When Na2ScInCl6 (space group R3) (R3 order with 50% unlike pairs) is calculated with DFT (r2SCAN) (remark: doubtful: it includes the strain energy of another functional's geometry), the energy difference ΔE with respect to the R3 arrangement having 100% dissimilar-atom pairs is -13.22 meV per atom.

We ran DFT (r2SCAN) on AsMg2O6Y (space group R3, No. 146) (R3 site ordering, fraction of unlike pairs = 23%) and found that its energy difference ΔE with respect to the R3 arrangement having 100% dissimilar-atom pairs is 1.995 meV per atom.

We ran optB86b-vdW on potassium yttrium indium chloride (KYIn2Cl6) (space group R3, No. 146) (R3 site ordering, fraction of unlike pairs = 40%) (remark: doubtful: it includes the strain energy of another functional's geometry) and found that its energy difference ΔE with respect to the R3 arrangement having 100% dissimilar-atom pairs is 6.075 meV per atom.